First-principles data

orthorhombic PdPt2Zn [Cmmm]
functional: r2SCAN
remark: metallic, and in good metals electrons carry most of the heat
B/G ratio: 3.04
speed of longitudinal sound waves: 4.42 km/s
shear sound velocity: 2.11 km/s
Debye velocity: 2.37 km/s
Debye temperature: 289 K
minimum lattice contribution to the thermal conductivity: 0.80 W m-1 K-1

cubic LaY3Se4 [Pm-3m]
functional: r2SCAN+rVV10
Fermi-level density of states: 0.54 per eV per atom

orthorhombic BaLaCuSe2S [Cmcm]
functional: r2SCAN+rVV10
hole effective mass along [100]: 0.87 m0
hole effective mass along the b axis: 1.1 m0
hole effective mass along the c axis: 2.5 m0

ScCoSi3 [I4mm]
functional: r2SCAN
ε″ (interband, 0.5 eV): 48
ε″ (interband, 0.75 eV): 34
ε″ (interband, 1 eV): 27
ε″ (interband, 1.25 eV): 33
ε″ (interband, 1.5 eV): 39
ε″ (interband, 2 eV): 29

monoclinic Rb2U3WO12 [C2/m]
functional: r2SCAN+U
shortest W–O bond length: 1.91 Å
shortest U–O bond length: 2.05 Å
shortest Rb–O bond length: 3.18 Å

Li(N2H4)2(BH4) [Pca21]
functional: r2SCAN+rVV10
magnitude of the B quadrupole coupling constant: 0.118 MHz
maximum boron nuclear quadrupole resonance (NQR) frequency: 0.060 MHz

tetragonal La2RuRhB2N2 [P-4m2]
functional: r2SCAN
mean Bader atomic volume of lanthanum: 19.1 Å3
mean Bader atomic volume of ruthenium: 16.1 Å3
mean Bader atomic volume of rhodium: 16.2 Å3
mean Bader atomic volume of boron: 5.8 Å3
mean Bader atomic volume of nitrogen: 15.1 Å3

tetragonal V8Os [I4/mmm]
functional: r2SCAN
total DOS at the Fermi energy calculated with SOC: 1.24 per eV per atom
cohesive energy with SOC: 5.18 eV per atom

tetragonal LaCu2Sn2 [P4/nmm]
functional: r2SCAN
CIELAB lightness: 77
colour parameter a*: 0.00
CIELAB b*: 1
C* value in CIELAB color space: 1

Rb4Ce3HfSe8 [R-3m]
functional: r2SCAN+rVV10
Ce 5d contribution to N(E_F) in states per eV per Ce atom: 0.49
Ce 4f contribution to N(E_F) in states per eV per Ce atom: 1.02
Hf 5d contribution to N(E_F) in states per eV per Hf atom: 2.12
Se 4p contribution to N(E_F) in states per eV per Se atom: 0.051

orthorhombic YAm2O6 [Immm]
functional: r2SCAN
Drude plasma energy ħΩ_p: 1.73 eV
rms electron group velocity at E_F: 1.83 ×10⁵ m/s
ρ_0λ product: 32.2 ×10⁻¹⁶ Ω m²
ω_p,min: 1.57 eV
ħω_p (max): 1.99 eV
ρλ product along the best axis: 27.1 ×10⁻¹⁶ Ω m²

monoclinic C8H12N2O6 [P2_1/c]
functional: r2SCAN+rVV10 shifted to the HSE06 gap
n(589 nm) at 17° from the a axis: 1.61
b-axis refractive index at 589 nm: 1.79
refractive index at 589 nm at 25° to the c axis: 1.86

Y3PtCu3 [Imm2]
functional: r2SCAN
Drude plasma energy ħΩ_p: 3.81 eV
rms electron group velocity at E_F: 3.97 ×10⁵ m/s
ρ_0λ product: 15.0 ×10⁻¹⁶ Ω m²
ω_p,min: 3.55 eV
ħω_p (max): 4.29 eV
ρλ product along the best axis: 11.9 ×10⁻¹⁶ Ω m²

cubic Cu3ZnNi4O12 [Im-3]
functional: r2SCAN+U
magnetic moment on the copper atom: 0.09 Bohr magnetons
magnetic moment on the nickel atom: 0.98 Bohr magnetons
magnetic moment on the oxygen atom: -0.11 Bohr magnetons

monoclinic Li2YReN4 [C2]
functional: r2SCAN
average volume per atom: 14.1 Å³/atom

tetragonal V2Pd9Sb [P4/mmm]
functional: r2SCAN
Bader partial charge averaged over V sites: 1.27 e
Bader partial charge averaged over Pd sites: -0.35 e
Bader partial charge averaged over Sb sites: 0.63 e

orthorhombic strontium thioindate (SrIn2S4) [Cccm]
functional: r2SCAN+rVV10
modulus of rigidity (G): 22.0 GPa
E-modulus: 55.6 GPa
Poisson's ratio: 0.26
crystal density: 4.12 g/cm³
bulk modulus: 37.6 GPa
universal anisotropy index A^U: 0.65

hexagonal BaMg5 [P6/mmm]
functional: r2SCAN
principal component of the electric field gradient at the barium site: -1.48 ×10²¹ V/m²
η_Q(Ba): 0.00
magnitude of the Ba quadrupole coupling constant: 8.46 MHz
maximum barium nuclear quadrupole resonance (NQR) frequency: 4.23 MHz

tetragonal Sr2AgZn3Si4 [P-4m2]
functional: r2SCAN
average volume per atom: 19.4 Å³/atom

orthorhombic Cs3Pb2I4Cl3 [Imm2]
functional: r2SCAN+rVV10
heat of formation: -1.53 eV per atom

tetragonal La5Ag4Au [P4/mmm]
functional: r2SCAN
C11: 77.1 GPa
C12: 47.1 GPa
C13: 48.3 GPa
C33: 77.7 GPa
C44: 21.6 GPa
C66: 21.6 GPa

tetragonal La3Y2Mg [P4/mmm]
functional: r2SCAN
ε″ (interband, 0.5 eV): 66
ε″ (interband, 0.75 eV): 49
ε″ (interband, 1 eV): 39
ε″ (interband, 1.25 eV): 32
ε″ (interband, 1.5 eV): 27
ε″ (interband, 2 eV): 18

EuHP4O12 [P-1]
functional: r2SCAN
number of electrons in occupied 3p states per P atom: 1.1
centroid of the occupied P 3p PDOS (E_VBM = 0): -5.88 eV
number of electrons in occupied 2p states per O atom: 5.0
centroid of the occupied O 2p PDOS (E_VBM = 0): -3.00 eV

Rb2BeMnS4 [Fddd]
functional: r2SCAN+rVV10
principal component of the electric field gradient at the sulfur site: 5.84 ×10²¹ V/m²
η_Q(S): 0.12
magnitude of the S quadrupole coupling constant: 9.80 MHz
maximum sulfur nuclear quadrupole resonance (NQR) frequency: 4.91 MHz